Formula; Space group; Case; Functional; Result
Ag4In; Pnma; -; r2SCAN; formation energy -0.04 eV/atom
A15 Nb3Ga; Pm-3n; compare: mixture; PBEsol against the same mixture relaxed again; energy in PBEsol above the mixture of its competing phases 44 meV per atom